Crystal  Symmetry  Case  Method  Remark  Formation energy with Fermi level in mid gap [eV]  Most stable charge with Fermi level in mid gap [e]
cristobalite-like germanium(IV) selenide  I-42d, No. 122  manganese interstitial, using elemental reference phases for the atomic chemical potentials  r2SCAN+rVV10 with HSE06 band edges  a lower state may be missing; not checked against measurements  -0.16  2
Ga3AlP4  P-43m  interstitial Cr, an ordered alloy, with the pure elements as reservoirs  r2SCAN with HSE06 band edges  a lower state may be missing; not checked against measurements  1.92  1